Within hybrid DFT (HSE06), Te_{Ti}^× in ordered Zr0.5Ti0.5AsTe [Imm2] (30-atom cell, from the pure elements) (remark: doubtful: it includes the strain energy of another functional's geometry) is found to have an E_form of 4.72 eV.
The (100) face of intermetallic IrNi4 [I4/m] (8.4 Å film) was studied in hybrid DFT (HSE06) (remark: doubtful), where its vacuum work function equals 4.50 eV.
Within hybrid DFT (HSE06), the zirconium platinum germanide Zr2PtGe [P21/m] is found to have an average DOS within approximately ±0.2 eV of the Fermi level of 0.535 states/eV per atom.
When bulk Mg2SiO4 (forsterite, Pnma) is measured, the band gap is 7.8 eV. Within HISS, the (001) face of Mg2SiO4 [Fddd] (8.1 Å film) is found to have a theoretical VBM–CBM gap of 5.85 eV.
Within hybrid DFT (HSE06), Ca4Fe4P4CN3 [I4mm] is found to have a volume of 13.4 Å³ per atom.
Within hybrid DFT (HSE06), H_{i}^× in ordered Rb0.5K1.5CuAs [Pm] (32-atom cell) is found to have a theoretical maximum gap around the Fermi energy of 0.792 eV and a theoretical energy gap between occupied and unoccupied states of 0.000 eV.
the yttrium carbide Y3C2 [R-3m] was studied in r2SCAN+SOC, where its formation energy equals -0.49 eV atom⁻¹.
intermetallic Ti2Mo6Al [C2/m] was studied in MACE-MPA-0 (machine-learned potential), where its volume equals 15.8 Å³ per atom.
Within LAK, a nanosheet of HfTeSe4 [P2/m] (1 layer) is found to have a theoretical minimum direct band gap of 1.253 eV.
Within TASK, a neutral C interstitial in Ca6Ag16N [Im-3m] (46-atom cell) is found to have an average DOS within approximately ±0.4 eV of the Fermi level of 0.332 states/eV per atom.
Within PBE0, ScAgSe2 [P-3m1] is found to have a theoretical maximum gap around the Fermi energy of 2.177 eV and a theoretical energy gap between occupied and unoccupied states of 2.177 eV.
A neutral Ni interstitial in Rh2NiAl4 [R-3m] (28-atom cell) was studied in DFT (r2SCAN), where its average DOS within approximately ±0.4 eV of the Fermi level equals 0.311 states/eV per atom.